Simulation summary

- RhPd2Sb4 [C2/m]: r²SCAN states at the Fermi level per eV per atom of its element (Rh 4d) 0.39, states at the Fermi level per eV per atom of its element (Pd 4d) 0.19, states at the Fermi level per eV per atom of its element (Sb 5s) 0.044, states at the Fermi level per eV per atom of its element (Sb 5p) 0.37
- Pd3La3Ge [Imm2]: r²SCAN states at the Fermi level per eV per atom of its element (La 5d) 0.64, states at the Fermi level per eV per atom of its element (La 4f) 0.080, states at the Fermi level per eV per atom of its element (Pd 4d) 0.11, states at the Fermi level per eV per atom of its element (Ge 4s) 0.035, states at the Fermi level per eV per atom of its element (Ge 4p) 0.47
- Mn3CuLa4O12 [P-1]: r2SCAN+U states at the Fermi level per eV per atom of its element (La 5d) 0.005, states at the Fermi level per eV per atom of its element (La 4f) 0.002, states at the Fermi level per eV per atom of its element (Cu 3d) 0.23, states at the Fermi level per eV per atom of its element (Mn 3d) 0.19, states at the Fermi level per eV per atom of its element (O 2p) 0.039
- Al3PtY3Si2 [P-62m]: r²SCAN states at the Fermi level per eV per atom of its element (Y 4d) 0.58, states at the Fermi level per eV per atom of its element (Pt 5d) 0.32, states at the Fermi level per eV per atom of its element (Al 3p) 0.28, states at the Fermi level per eV per atom of its element (Si 3p) 0.17
- Mo3Nb [P4/mmm]: r²SCAN states at the Fermi level per eV per atom of its element (Nb 4d) 0.27, states at the Fermi level per eV per atom of its element (Mo 4d) 0.41
- Zr2CuAs [Amm2]: r²SCAN states at the Fermi level per eV per atom of its element (Zr 4d) 0.90, states at the Fermi level per eV per atom of its element (Cu 3d) 0.15, states at the Fermi level per eV per atom of its element (As 4s) 0.006, states at the Fermi level per eV per atom of its element (As 4p) 0.046
- MnCr2Si [Immm]: r²SCAN states at the Fermi level per eV per atom of its element (Cr 3d) 0.58, states at the Fermi level per eV per atom of its element (Mn 3d) 1.09, states at the Fermi level per eV per atom of its element (Si 3p) 0.046
- Zn3AuZr3 [Imm2]: r²SCAN states at the Fermi level per eV per atom of its element (Zr 4d) 1.02, states at the Fermi level per eV per atom of its element (Au 5d) 0.10, states at the Fermi level per eV per atom of its element (Zn 3d) 0.016
- MnCoS4 [P21/c]: r²SCAN states at the Fermi level per eV per atom of its element (Co 3d) 0.96, states at the Fermi level per eV per atom of its element (Mn 3d) 0.095, states at the Fermi level per eV per atom of its element (S 3p) 0.081
- IrTe2 [Pa-3]: r²SCAN states at the Fermi level per eV per atom of its element (Ir 5d) 0.96, states at the Fermi level per eV per atom of its element (Te 5s) 0.10, states at the Fermi level per eV per atom of its element (Te 5p) 0.53
- Ni7Sc3Si4 [C2/m]: r²SCAN states at the Fermi level per eV per atom of its element (Sc 3d) 0.61, states at the Fermi level per eV per atom of its element (Ni 3d) 0.52, states at the Fermi level per eV per atom of its element (Si 3p) 0.42
- Ca2Ni4CuGe3 [P-4m2]: r²SCAN states at the Fermi level per eV per atom of its element (Ca 3d) 0.34, states at the Fermi level per eV per atom of its element (Ni 3d) 0.69, states at the Fermi level per eV per atom of its element (Cu 3d) 0.16, states at the Fermi level per eV per atom of its element (Ge 4s) 0.045, states at the Fermi level per eV per atom of its element (Ge 4p) 0.55
- Na4Sc3US8 [R-3m]: r²SCAN states at the Fermi level per eV per atom of its element (Sc 3d) 0.17, states at the Fermi level per eV per atom of its element (U 6d) 0.12, states at the Fermi level per eV per atom of its element (U 5f) 0.54, states at the Fermi level per eV per atom of its element (S 3p) 0.020
- Ca2Au4Ga3Al [P-4m2]: r²SCAN states at the Fermi level per eV per atom of its element (Ca 3d) 0.39, states at the Fermi level per eV per atom of its element (Au 5d) 0.095, states at the Fermi level per eV per atom of its element (Ga 4s) 0.045, states at the Fermi level per eV per atom of its element (Ga 4p) 0.51, states at the Fermi level per eV per atom of its element (Al 3p) 0.43
- IrAuSb4 [P21/c]: r²SCAN states at the Fermi level per eV per atom of its element (Ir 5d) 0.079, states at the Fermi level per eV per atom of its element (Au 5d) 0.030, states at the Fermi level per eV per atom of its element (Sb 5s) 0.014, states at the Fermi level per eV per atom of its element (Sb 5p) 0.18
- SnCuRhHf [F-43m]: r²SCAN states at the Fermi level per eV per atom of its element (Hf 5d) 0.42, states at the Fermi level per eV per atom of its element (Rh 4d) 0.27, states at the Fermi level per eV per atom of its element (Cu 3d) 0.079, states at the Fermi level per eV per atom of its element (Sn 5s) 0.007, states at the Fermi level per eV per atom of its element (Sn 5p) 0.10
- Mg5HfPd6 [Immm]: r²SCAN states at the Fermi level per eV per atom of its element (Hf 5d) 0.92, states at the Fermi level per eV per atom of its element (Pd 4d) 0.19
- PtPd3Si4 [Pm]: r²SCAN states at the Fermi level per eV per atom of its element (Pd 4d) 0.17, states at the Fermi level per eV per atom of its element (Pt 5d) 0.18, states at the Fermi level per eV per atom of its element (Si 3p) 0.22
- LaPt10Bi [Pmmm]: r²SCAN states at the Fermi level per eV per atom of its element (La 5d) 0.20, states at the Fermi level per eV per atom of its element (La 4f) 0.059, states at the Fermi level per eV per atom of its element (Pt 5d) 0.61, states at the Fermi level per eV per atom of its element (Bi 6s) 0.010, states at the Fermi level per eV per atom of its element (Bi 6p) 0.49
- PtLaSr2O6 [P21/c]: r²SCAN states at the Fermi level per eV per atom of its element (Sr 4d) 0.060, states at the Fermi level per eV per atom of its element (La 5d) 0.029, states at the Fermi level per eV per atom of its element (La 4f) 0.036, states at the Fermi level per eV per atom of its element (Pt 5d) 1.41, states at the Fermi level per eV per atom of its element (O 2p) 0.32
- In19Pd2La5 [P4/mmm]: r²SCAN states at the Fermi level per eV per atom of its element (La 5d) 0.52, states at the Fermi level per eV per atom of its element (La 4f) 0.14, states at the Fermi level per eV per atom of its element (Pd 4d) 0.19, states at the Fermi level per eV per atom of its element (In 5s) 0.081, states at the Fermi level per eV per atom of its element (In 5p) 0.28
- Ga4HfSc3 [Pmma]: r²SCAN states at the Fermi level per eV per atom of its element (Sc 3d) 0.65, states at the Fermi level per eV per atom of its element (Hf 5d) 0.88, states at the Fermi level per eV per atom of its element (Ga 4s) 0.046, states at the Fermi level per eV per atom of its element (Ga 4p) 0.18
- SnAl5La12 [Immm]: r²SCAN states at the Fermi level per eV per atom of its element (La 5d) 0.92, states at the Fermi level per eV per atom of its element (La 4f) 0.082, states at the Fermi level per eV per atom of its element (Al 3p) 0.39, states at the Fermi level per eV per atom of its element (Sn 5s) 0.013, states at the Fermi level per eV per atom of its element (Sn 5p) 0.17
- ordered NiGe0.75Si0.25 [P21/m]: r²SCAN states at the Fermi level per eV per atom of its element (Ni 3d) 0.28, states at the Fermi level per eV per atom of its element (Ge 4s) 0.053, states at the Fermi level per eV per atom of its element (Ge 4p) 0.19, states at the Fermi level per eV per atom of its element (Si 3p) 0.18
- Ti3Ni2Ir2 [C2/m]: r²SCAN states at the Fermi level per eV per atom of its element (Ti 3d) 0.88, states at the Fermi level per eV per atom of its element (Ni 3d) 0.43, states at the Fermi level per eV per atom of its element (Ir 5d) 0.30
- Ag3Pd6Ta [P21/m]: r²SCAN states at the Fermi level per eV per atom of its element (Ta 5d) 0.85, states at the Fermi level per eV per atom of its element (Pd 4d) 0.25, states at the Fermi level per eV per atom of its element (Ag 4d) 0.064
- Pd3NiZrHf2As4 [Pm]: r²SCAN states at the Fermi level per eV per atom of its element (Hf 5d) 0.13, states at the Fermi level per eV per atom of its element (Zr 4d) 0.14, states at the Fermi level per eV per atom of its element (Ni 3d) 0.11, states at the Fermi level per eV per atom of its element (Pd 4d) 0.058, states at the Fermi level per eV per atom of its element (As 4s) 0.003, states at the Fermi level per eV per atom of its element (As 4p) 0.059
- AuCu3Pt [C2/c]: r²SCAN states at the Fermi level per eV per atom of its element (Pt 5d) 0.30, states at the Fermi level per eV per atom of its element (Cu 3d) 0.13, states at the Fermi level per eV per atom of its element (Au 5d) 0.072
- TiP-type HfP: r²SCAN states at the Fermi level per eV per atom of its element (Hf 5d) 0.45, states at the Fermi level per eV per atom of its element (P 3p) 0.047
- In6PtY [P4/mmm]: r²SCAN states at the Fermi level per eV per atom of its element (Y 4d) 0.47, states at the Fermi level per eV per atom of its element (Pt 5d) 0.078, states at the Fermi level per eV per atom of its element (In 5s) 0.041, states at the Fermi level per eV per atom of its element (In 5p) 0.14
- CuPt2SrSi2 [P-3m1]: r²SCAN states at the Fermi level per eV per atom of its element (Sr 4d) 0.26, states at the Fermi level per eV per atom of its element (Pt 5d) 0.24, states at the Fermi level per eV per atom of its element (Cu 3d) 0.14, states at the Fermi level per eV per atom of its element (Si 3p) 0.34
- Ga10Ru3Yb2 [P4/mbm]: r²SCAN states at the Fermi level per eV per atom of its element (Yb 5d) 0.35, states at the Fermi level per eV per atom of its element (Yb 4f) 2.66, states at the Fermi level per eV per atom of its element (Ru 4d) 0.71, states at the Fermi level per eV per atom of its element (Ga 4s) 0.024, states at the Fermi level per eV per atom of its element (Ga 4p) 0.22